{"formula": "WSe₂", "sg": "No. 194", "case": "cleavage along the (0001) plane, 2H phase", "xc": "r2SCAN+rVV10", "remark": "this method missed its lab check; leaves out plastic flow and lattice trapping", "Griffith fracture toughness K_Ic [MPa m^0.5]": 0.135}
{"formula": "NaCl", "sg": "No. 225", "case": "cleavage along the (100) plane", "xc": "r2SCAN", "remark": "this method missed its lab check; leaves out plastic flow and lattice trapping", "lowest mode-I Griffith critical stress intensity K_G among all crack-front directions [MPa m^0.5]": 0.141, "ideally brittle (Griffith) mode I toughness, maximised over crack front orientation [MPa m^0.5]": 0.142}
{"formula": "NiAl", "sg": "Pm-3m", "case": "cleavage on the (100) plane", "xc": "r2SCAN", "remark": "this method missed its lab check; r2SCAN probably overstates the clean faces' magnetism; leaves out plastic flow and lattice trapping", "lowest mode-I Griffith critical stress intensity K_G among all crack-front directions [MPa m^0.5]": 1.03, "ideally brittle (Griffith) mode I toughness, maximised over crack front orientation [MPa m^0.5]": 1.08}
{"formula": "AlN", "sg": "No. 186", "case": "cleavage along the (112̄0) plane, wurtzite", "xc": "r2SCAN", "remark": "this method missed its lab check; leaves out plastic flow and lattice trapping", "lowest mode-I Griffith critical stress intensity K_G among all crack-front directions [MPa m^0.5]": 1.34, "ideally brittle (Griffith) mode I toughness, maximised over crack front orientation [MPa m^0.5]": 1.36}
{"formula": "NbC", "sg": "Fm-3m", "case": "cleavage on the (100) plane", "xc": "r2SCAN", "remark": "this method missed its lab check; leaves out plastic flow and lattice trapping", "lowest mode-I Griffith critical stress intensity K_G among all crack-front directions [MPa m^0.5]": 1.31, "ideally brittle (Griffith) mode I toughness, maximised over crack front orientation [MPa m^0.5]": 1.32}
{"formula": "Al₃Nb", "sg": "No. 139", "case": "cleavage along the (100) plane, tetragonal D0_22-ordered, space group I4/mmm (No. 139)", "xc": "r2SCAN", "remark": "this method missed its lab check; leaves out plastic flow and lattice trapping", "lowest mode-I Griffith critical stress intensity K_G among all crack-front directions [MPa m^0.5]": 1.07, "ideally brittle (Griffith) mode I toughness, maximised over crack front orientation [MPa m^0.5]": 1.09}
{"formula": "Ir", "sg": "No. 225", "case": "cleavage along the (211) plane", "xc": "r2SCAN", "remark": "this method missed its lab check; leaves out plastic flow and lattice trapping", "lowest mode-I Griffith critical stress intensity K_G among all crack-front directions [MPa m^0.5]": 1.94, "ideally brittle (Griffith) mode I toughness, maximised over crack front orientation [MPa m^0.5]": 1.97}
{"formula": "Ru", "sg": "P63/mmc", "case": "cleavage on the (10-10) plane", "xc": "r2SCAN", "remark": "this method missed its lab check; r2SCAN probably overstates the clean faces' magnetism; leaves out plastic flow and lattice trapping", "lowest mode-I Griffith critical stress intensity K_G among all crack-front directions [MPa m^0.5]": 1.84, "ideally brittle (Griffith) mode I toughness, maximised over crack front orientation [MPa m^0.5]": 1.85}
{"formula": "NiSi", "sg": "No. 62", "case": "cleavage along the (100) plane, MnP-type, b < a < c", "xc": "r2SCAN", "remark": "this method missed its lab check; r2SCAN probably overstates the clean faces' magnetism; leaves out plastic flow and lattice trapping", "lowest mode-I Griffith critical stress intensity K_G among all crack-front directions [MPa m^0.5]": 1.02, "ideally brittle (Griffith) mode I toughness, maximised over crack front orientation [MPa m^0.5]": 1.11}
{"formula": "TiSi2", "sg": "Fddd", "case": "cleavage on the (100) plane, C54 structure, axes b < a < c", "xc": "r2SCAN", "remark": "this method missed its lab check; r2SCAN probably overstates the clean faces' magnetism; leaves out plastic flow and lattice trapping", "lowest mode-I Griffith critical stress intensity K_G among all crack-front directions [MPa m^0.5]": 1.02, "ideally brittle (Griffith) mode I toughness, maximised over crack front orientation [MPa m^0.5]": 1.09}
{"formula": "TiC", "sg": "No. 225", "case": "cleavage along the (111) plane", "xc": "r2SCAN", "remark": "this method missed its lab check; r2SCAN probably overstates the clean faces' magnetism; leaves out plastic flow and lattice trapping", "Griffith fracture toughness K_Ic [MPa m^0.5]": 1.74}
{"formula": "SiC", "sg": "P63mc", "case": "cleavage on the (01-12) plane, 4H polytype", "xc": "r2SCAN", "remark": "this method missed its lab check; may depend on the slab's thickness; leaves out plastic flow and lattice trapping", "lowest mode-I Griffith critical stress intensity K_G among all crack-front directions [MPa m^0.5]": 1.81, "ideally brittle (Griffith) mode I toughness, maximised over crack front orientation [MPa m^0.5]": 1.83}
{"formula": "LiF", "sg": "No. 225", "case": "cleavage along the (110) plane", "xc": "r2SCAN", "remark": "this method missed its lab check; leaves out plastic flow and lattice trapping", "lowest mode-I Griffith critical stress intensity K_G among all crack-front directions [MPa m^0.5]": 0.456, "ideally brittle (Griffith) mode I toughness, maximised over crack front orientation [MPa m^0.5]": 0.478}
{"formula": "Si", "sg": "No. 227", "case": "cleavage along the (111) plane", "xc": "r2SCAN", "remark": "this method missed its lab check; leaves out plastic flow and lattice trapping", "Griffith fracture toughness K_Ic [MPa m^0.5]": 0.73}
{"formula": "Bi", "sg": "R-3m", "case": "cleavage on the (01-12) plane, A7 structure", "xc": "r2SCAN", "remark": "this method missed its lab check; may depend on the slab's thickness; leaves out plastic flow and lattice trapping", "lowest mode-I Griffith critical stress intensity K_G among all crack-front directions [MPa m^0.5]": 0.143, "ideally brittle (Griffith) mode I toughness, maximised over crack front orientation [MPa m^0.5]": 0.152}
{"formula": "AlTi", "sg": "No. 123", "case": "cleavage along the (111) plane, L10 structure", "xc": "r2SCAN", "remark": "this method missed its lab check; r2SCAN probably overstates the clean faces' magnetism; leaves out plastic flow and lattice trapping", "lowest mode-I Griffith critical stress intensity K_G among all crack-front directions [MPa m^0.5]": 0.84, "ideally brittle (Griffith) mode I toughness, maximised over crack front orientation [MPa m^0.5]": 0.85}
{"formula": "Cu", "sg": "No. 225", "case": "cleavage along the (111) plane", "xc": "r2SCAN", "remark": "this method missed its lab check; leaves out plastic flow and lattice trapping", "lowest mode-I Griffith critical stress intensity K_G among all crack-front directions [MPa m^0.5]": 0.75, "ideally brittle (Griffith) mode I toughness, maximised over crack front orientation [MPa m^0.5]": 0.77}
{"formula": "TaN", "sg": "No. 225", "case": "cleavage along the (100) plane", "xc": "r2SCAN", "remark": "this method missed its lab check; in r2SCAN the structure is unstable, or nearly so, even before it's strained; may depend on the slab's thickness; r2SCAN probably overstates the clean faces' magnetism; leaves out plastic flow and lattice trapping", "lowest mode-I Griffith critical stress intensity K_G among all crack-front directions [MPa m^0.5]": 0.75, "ideally brittle (Griffith) mode I toughness, maximised over crack front orientation [MPa m^0.5]": 0.76}
{"formula": "Ga₂O₃", "sg": "No. 12", "case": "cleavage along the (2̄01) plane, β-Ga2O3 structure, b < c < a, β = 104°", "xc": "r2SCAN", "remark": "this method missed its lab check; leaves out plastic flow and lattice trapping", "lowest mode-I Griffith critical stress intensity K_G among all crack-front directions [MPa m^0.5]": 0.64, "ideally brittle (Griffith) mode I toughness, maximised over crack front orientation [MPa m^0.5]": 0.66}
{"formula": "CoSi₂", "sg": "No. 225", "case": "cleavage along the (110) plane, cubic fluorite phase", "xc": "r2SCAN", "remark": "this method missed its lab check; leaves out plastic flow and lattice trapping", "lowest mode-I Griffith critical stress intensity K_G among all crack-front directions [MPa m^0.5]": 0.92, "ideally brittle (Griffith) mode I toughness, maximised over crack front orientation [MPa m^0.5]": 0.99}
{"formula": "Co", "sg": "Fm-3m", "case": "cleavage on the (111) plane", "xc": "PBEsol", "remark": "this method missed its lab check; leaves out plastic flow and lattice trapping", "lowest mode-I Griffith critical stress intensity K_G among all crack-front directions [MPa m^0.5]": 1.31, "ideally brittle (Griffith) mode I toughness, maximised over crack front orientation [MPa m^0.5]": 1.33}